Calculated properties

crystal; space group; system; method; result
tantalum pentoxide; Pmmn; substitutional N impurity at the O site (N_{O}) (site 2 of 3), 10% N substitution; PBEsol; "lattice constant a 3.850 Å; lattice constant b 13.04 Å; lattice constant c 3.885 Å; mean distance from the doped site to its 2 nearest neighbours 1.970 Å; change in volume per atom 0.796 %"
ZrOS; P213; (001) surface, 5.7 Å film; HSE06@PBE; ionization energy 6.18 eV